r²SCAN+D3(BJ) gives substitutional aluminum on the zinc site (AlZn) (site 3 of 3) in Zn3In2S6 (zinc indium sulfide) [P3m1] (1 out of 9) an energy of substitution of 0.81 eV.
r²SCAN+rVV10 gives Pt substituting for Ni in ThNi2 [Fd-3m] (1 in 16) an energy of substitution of -1.31 eV.
PET-OMat-S+D3(BJ) (machine-learned potential) gives substitutional antimony on the bismuth site (SbBi) in cubic Na3Bi (1 out of 8) an energy of substitution of -0.22 eV.
LDA gives substitutional antimony on the selenium site (SbSe) (next to 2 Sn and 1 Ta) in TaSnS2Se2 [Pm] (1 out of 8) (remark: doubtful: it includes the strain energy of another functional's geometry) an energy of substitution of 1.13 eV.
MACE-MPA-0 (machine-learned potential) gives substitutional boron on the germanium site (BGe) (site 2 of 2) in Ge2PbC3 [P3m1] (1 out of 8) (remark: doubtful: it relaxed to a cell whose proportions differ from the given one's by over 8%) an energy of substitution of 0.18 eV.
SevenNet-l3i5 (machine-learned potential) predicts that substitutional aluminum on the germanium site (AlGe) in Cd2SnGeO6 [R3] (1 out of 4) has an energy of substitution of -2.40 eV.
PBE+D3 predicts that substitutional magnesium on the zinc site (MgZn) in ZnAl2O4 spinel [Fd-3m] (1 out of 4) (remark: doubtful: it includes the strain energy of another functional's geometry) has an energy of substitution of -2.37 eV.
r2SCAN gives B substituting for C in Si2CGe [R3m] (1 in 16) an energy of substitution of -1.48 eV.
LDA gives As substituting for O (next to 1 Al and 2 Nb) in AlNbO4 [Cmmm] (1 in 16) an energy of substitution of 8.53 eV.
r2SCAN predicts that substitutional aluminum on the cadmium site (AlCd) in CdB4Sn [Pmmm] (1 out of 4) has an energy of substitution of -0.60 eV.
PBE+D3 gives substitutional bismuth on the magnesium site (BiMg) (site 1 of 2) in Mg3Zn2O5 (magnesium zinc oxide) [I4/mmm] (1 out of 15) (remark: doubtful: it includes the strain energy of another functional's geometry) an energy of substitution of 6.81 eV.
PBE gives substitutional germanium on the antimony site (GeSb) (4-fold site) in β-SbO2 (1 out of 12) (remark: doubtful: it includes the strain energy of another functional's geometry) an energy of substitution of 0.75 eV.
PBE gives substitutional molybdenum (MoTc) in Tc [Fm-3m] (1 out of 27) an energy of substitution of 0.26 eV.
PBE+D3 predicts that substitutional silicon on the gallium site (SiGa) (site 5 of 5) in Ga5Al3As8 (gallium aluminum arsenide) [P3m1] (1 out of 15) (remark: doubtful: it includes the strain energy of another functional's geometry) has an energy of substitution of 1.22 eV.
r2SCAN predicts that substitutional tantalum on the titanium site (Ta_Ti) (site 3 of 3) in VTi3Si4 (vanadium titanium silicide) [Pmmm] (1 out of 12) (remark: doubtful: it includes the strain energy of another functional's geometry) has an energy of substitution of 0.66 eV.
PBE predicts that substitutional bismuth on the silicon site (BiSi) (next to 3 Si and 1 Sn) in SnSi7 (tin silicide) [P-43m] (1 out of 28) has an energy of substitution of 1.31 eV.
LDA gives P substituting for S in Janus SnSSe [P3m1] (1 in 9) (remark: doubtful: it includes the strain energy of another functional's geometry) an energy of substitution of 1.78 eV.
PBEsol gives substitutional phosphorus on the silicon site (PSi) (site 5 of 9) in GeSi3 [P3m1] (1 out of 27) (remark: doubtful: it includes the strain energy of another functional's geometry) an energy of substitution of 0.36 eV.
r2SCAN gives substitutional mercury on the gallium site (HgGa) in intermetallic Li2IrGa [F-43m] (1 out of 8) an energy of substitution of 1.60 eV.
MACE-MPA-0 (machine-learned potential) predicts that substitutional oxygen on the nitrogen site (ON) (site 4 of 5) in YSc3InN5 (yttrium scandium indium nitride) [R3m] (1 out of 15) has an energy of substitution of -3.04 eV.
optB88-vdW predicts that substitutional sulfur on the chlorine site (SCl) in ZrPCl [P3m1] (doped at 1 in 9, biaxially strained by +2.4% in the (0001) plane) (remark: doubtful: it includes the strain energy of another functional's geometry) has an energy of substitution of 1.38 eV.
PBEsol predicts that substitutional silicon on the aluminum site (SiAl) (site 1 of 3) in intermetallic HfAl3 [C2/m] (1 out of 24) has an energy of substitution of 0.00 eV.
LDA gives Li substituting for Na (site 3 of 3) in Na5Cl4Br [C2/m] (1 in 15) (remark: doubtful: it includes the strain energy of another functional's geometry) an energy of substitution of 0.02 eV.
PBE+D3(BJ) gives P substituting for Se (site 2 of 7) in TiPt3SSe7 [Pm] (1 in 14) an energy of substitution of 0.28 eV.
PET-MAD-S 1.6 (machine-learned potential) predicts that substitutional boron on the carbon site (BC) in Zr2CSn MAX phase (1 out of 8) has an energy of substitution of 0.93 eV.
PBEsol gives substitutional bismuth on the cadmium site (BiCd) in CdHgTe2 (cadmium mercury telluride) [P-4m2] (1 out of 8) (remark: doubtful) an energy of substitution of 1.75 eV.
LDA predicts that substitutional indium on the cadmium site (InCd) in Cd2HgS3 (cadmium mercury sulfide) [Imm2] (doped at 1 in 10, biaxially strained by -0.75% in the (001) plane) (remark: doubtful: it includes the strain energy of another functional's geometry) has an energy of substitution of 0.48 eV.
PET-OMAD-S (machine-learned potential) predicts that substitutional germanium on the aluminum site (GeAl) (site 1 of 2) in Ga3AlAs4 (gallium aluminum arsenide) [Cm] (1 out of 4) has an energy of substitution of 0.99 eV.
LDA gives substitutional selenium on the sulfur site (SeS) (site 1 of 3) in NbWS3Te [P3m1] (1 out of 12) (remark: doubtful: it includes the strain energy of another functional's geometry) an energy of substitution of 0.61 eV.
r²SCAN+rVV10 predicts that substitutional zinc on the gallium site (ZnGa) in a sheet of GaAlO3 (gallium aluminum oxide) (1 out of 7) (remark: doubtful: it includes the strain energy of another functional's geometry) has an energy of substitution of 1.92 eV.
SevenNet-l3i5 (machine-learned potential) gives substitutional manganese on the cadmium site (MnCd) in CdS (cadmium sulfide) [Imm2] (doped at 1 in 16, biaxially strained by -1% in the (110) plane) an energy of substitution of -0.02 eV.
r²SCAN+D3(BJ)-ATM predicts that Ga substituting for Hf in Mg2GeHfO6 [R3] (1 in 4) (remark: doubtful: it includes the strain energy of another functional's geometry) has an energy of substitution of 7.15 eV.